Calculated properties

When K2Al2Se3Te (C2) (on the lattice of Ag2Al2Se3Te) is calculated with DFT (PBEsol) (remark: without LO-TO splitting), the maximum zone-center phonon frequency (no LO-TO splitting) is 419 1/cm. When MgBi2O6 (C2/m) is calculated with AM05 (remark: without LO-TO splitting), the maximum zone-center phonon frequency (no LO-TO splitting) is 593 1/cm.